PET-OMat-S (machine-learned potential) run on Y2Sc4GaN7 (R3m) (remark: without LO-TO splitting) finished: top zone-centre optical mode = 623 cm-1
PBE+D3(BJ) run on AgF₃Rb (Pm-3m), starting from the I4/mcm structure (remark: doubtful: it includes the strain energy of another functional's geometry) finished: structural energy difference relative to the Pm-3m form = -0.58 meV/atom